Computed values

the aqueous cleavage of the Si-C bond of Si(OH)2-CH2 in the ring Si(OH)2CH2(SiH2CH2) (a cluster model of SiC or SiCO) by water (+3 explicit H2O, pure H2O, direct, no adduct) was studied in r²SCAN-D4/SMD//B3LYP-D4 (remark: this method missed its lab check), where its Gibbs energy barrier at 25 °C (largest rise from the reactants or any minimum reached first) equals 111.6 kJ/mol and its log10 of the Eyring rate per bond in s⁻¹ (25 °C, in pure water) equals -6.8.

the reaction Rh(acac)(cod)* + H* → Rh(cod)* + Hacac* on Rh(211) (Hacac: acetylacetone (enol), acac: acetylacetonate, cod: 1,5-cyclooctadiene) was studied in rev-vdW-DF2 (remark: this method puts whole depositions too far uphill), where its reaction energy (each species adsorbed separately) equals -0.51 eV.